Calculated properties

MgCd2S3 [P3m1], +3.6% biaxial strain in the (0001) plane, other dimensions held by PBEsol (remark: doubtful) → mean electron effective mass 0.15 m_e
YGaN2 [I-42d] by r2SCAN (remark: doubtful) → mean electron effective mass 0.62 m_e
Ba2AuP [Fm-3m] by PBEsol → mean electron effective mass 0.13 m_e
AlGaPoSe4 [I-4] by r2SCAN+D4 → mean electron effective mass 0.30 m_e
Al2CsRbS4 [C2] by PBEsol+D3(BJ)+SOC → mean electron effective mass 0.33 m_e
AlCs2H6K [Fm-3m] by r2SCAN → mean electron effective mass 0.39 m_e
Ag3S2Te2V [Cmm2] by mBEEF (remark: doubtful) → mean electron effective mass 3.53 m_e
HfS6TiZr [P312] by optB88-vdW → mean electron effective mass 0.64 m_e
B2MgS2Se2 [Cm] by LDA → mean electron effective mass 0.53 m_e
In2N4SnZn [I-4] by mBJ → mean electron effective mass 0.10 m_e
AgCl4Cs2F2Tl [I4/mmm] by GAM → mean electron effective mass 0.36 m_e
AsBeK [P-6m2] by PBEsol → mean electron effective mass 0.47 m_e